First-principles data

YIrPtGe2 in P4/nmm was studied in r2SCAN, where its mean Bader effective charge QB of Y equals 1.84 e, its mean Bader effective charge QB of Ir equals -0.96 e, its mean Bader effective charge QB of Pt equals -1.47 e and its mean Bader effective charge QB of Ge equals 0.30 e. monoclinic Li3RuO4 in P2/c, No. 13 was studied in r2SCAN, where its mean Bader effective charge QB of Li equals 0.90 e, its mean Bader effective charge QB of Ru equals 2.05 e and its mean Bader effective charge QB of O equals -1.19 e. Within r2SCAN, tetragonal ZrTiGe2Sb2 in P4mm, No. 99 is found to have a mean Bader effective charge QB of Zr of 1.45 e, a mean Bader effective charge QB of Ti of 1.30 e, a mean Bader effective charge QB of Ge of -0.60 e and a mean Bader effective charge QB of Sb of -0.77 e. tetragonal Zr4CuZn in P4/mcc, No. 124 was studied in r2SCAN, where its mean Bader effective charge QB of Zr equals 0.65 e, its mean Bader effective charge QB of Cu equals -1.30 e and its mean Bader effective charge QB of Zn equals -1.20 e. Within r2SCAN, SrCu4S3 in Cmcm is found to have a mean Bader effective charge QB of Sr of 1.54 e, a mean Bader effective charge QB of Cu of 0.39 e and a mean Bader effective charge QB of S of -1.04 e. Within r2SCAN, LaSbP2 in Cm is found to have a mean Bader effective charge QB of La of 1.71 e, a mean Bader effective charge QB of Sb of 0.48 e and a mean Bader effective charge QB of P of -1.10 e. Within r2SCAN+rVV10, monoclinic C6H11BrO2 in P21/c, No. 14 is found to have a mean Bader effective charge QB of C of 0.29 e, a mean Bader effective charge QB of H of 0.09 e, a mean Bader effective charge QB of O of -1.24 e and a mean Bader effective charge QB of Br of -0.20 e. KPuTiO6 in P-31c was studied in r2SCAN+U, where its mean Bader effective charge QB of K equals 0.90 e, its mean Bader effective charge QB of Pu equals 2.75 e, its mean Bader effective charge QB of Ti equals 2.34 e and its mean Bader effective charge QB of O equals -1.00 e. monoclinic GdSCl in P21/c, No. 14 was studied in r2SCAN+rVV10, where its mean Bader effective charge QB of Gd equals 2.00 e, its mean Bader effective charge QB of S equals -1.24 e and its mean Bader effective charge QB of Cl equals -0.75 e. monoclinic NiRhAs4 in P21/c, No. 14 was studied in r2SCAN, where its mean Bader effective charge QB of Ni equals 0.11 e, its mean Bader effective charge QB of Rh equals -0.17 e and its mean Bader effective charge QB of As equals 0.02 e. Within r2SCAN+rVV10, C14H20N6NiS4 in P-1 is found to have a mean Bader effective charge QB of Ni of 0.52 e, a mean Bader effective charge QB of C of 0.36 e, a mean Bader effective charge QB of N of -1.23 e, a mean Bader effective charge QB of H of 0.12 e and a mean Bader effective charge QB of S of -0.15 e. orthorhombic Y2AgIn3 in Fmmm, No. 69 was studied in r2SCAN, where its mean Bader effective charge QB of Y equals 1.53 e, its mean Bader effective charge QB of Ag equals -0.88 e and its mean Bader effective charge QB of In equals -0.72 e. orthorhombic BaIn3Sn in Cmcm, No. 63 was studied in r2SCAN, where its mean Bader effective charge QB of Ba equals 1.31 e, its mean Bader effective charge QB of In equals -0.24 e and its mean Bader effective charge QB of Sn equals -0.60 e. tetragonal Sc2IrAu in P4/mmm, No. 123 was studied in r2SCAN, where its mean Bader effective charge QB of Sc equals 1.65 e, its mean Bader effective charge QB of Ir equals -1.81 e and its mean Bader effective charge QB of Au equals -1.49 e. Within r2SCAN, tetragonal TaPd2Zn in P4/mmm, No. 123 is found to have a mean Bader effective charge QB of Ta of 1.03 e, a mean Bader effective charge QB of Pd of -0.72 e and a mean Bader effective charge QB of Zn of 0.40 e. monoclinic Mn2Hf3S8 in C2/m, No. 12 was studied in r2SCAN, where its mean Bader effective charge QB of Mn equals 1.30 e, its mean Bader effective charge QB of Hf equals 2.25 e and its mean Bader effective charge QB of S equals -1.17 e. orthorhombic La3Sb2Te in Immm, No. 71 was studied in r2SCAN+rVV10, where its mean Bader effective charge QB of La equals 1.57 e, its mean Bader effective charge QB of Sb equals -1.67 e and its mean Bader effective charge QB of Te equals -1.37 e. CaAl2O4 in P63 was studied in r2SCAN, where its mean Bader effective charge QB of Ca equals 1.64 e, its mean Bader effective charge QB of Al equals 2.56 e and its mean Bader effective charge QB of O equals -1.69 e. Within r2SCAN+rVV10, KUOS2 in P21/m is found to have a mean Bader effective charge QB of K of 0.86 e, a mean Bader effective charge QB of U of 2.38 e, a mean Bader effective charge QB of O of -1.06 e and a mean Bader effective charge QB of S of -1.09 e. Within r2SCAN, tetragonal ScMgHf2 in P4mm, No. 99 is found to have a mean Bader effective charge QB of Sc of 0.96 e, a mean Bader effective charge QB of Mg of 0.42 e and a mean Bader effective charge QB of Hf of -0.69 e. orthorhombic Cs2PbBr3F in Immm, No. 71 was studied in r2SCAN+rVV10, where its mean Bader effective charge QB of Cs equals 0.86 e, its mean Bader effective charge QB of Pb equals 1.34 e, its mean Bader effective charge QB of Br equals -0.75 e and its mean Bader effective charge QB of F equals -0.82 e. Within r2SCAN, trigonal LiCu2Se2 in P-3m1, No. 164 is found to have a mean Bader effective charge QB of Li of 0.90 e, a mean Bader effective charge QB of Cu of 0.44 e and a mean Bader effective charge QB of Se of -0.89 e. Within r2SCAN, hexagonal Hf5In3P in P63/mcm, No. 193 is found to have a mean Bader effective charge QB of Hf of 1.20 e, a mean Bader effective charge QB of In of -1.41 e and a mean Bader effective charge QB of P of -1.76 e. Hf3Ti2In3 in P63/mcm was studied in r2SCAN, where its mean Bader effective charge QB of Hf equals 0.96 e, its mean Bader effective charge QB of Ti equals 1.00 e and its mean Bader effective charge QB of In equals -1.62 e.